As_Ga near the Al2O3/cation-terminated In0.5Ga0.5As(001) interface, 6.5 Å deep in In0.5Ga0.5As, measured from interface 1 (upper cation-terminated (001) face of In0.5Ga0.5As against Al2O3), 4 As neighbours
functional: TASK
remark: one site in one model; shallow levels aren't counted
most stable defect charge state with the Fermi energy at the valence-band maximum of In0.5Ga0.5As: 1 e
q (EF at In0.5Ga0.5As CBM): 0.00 e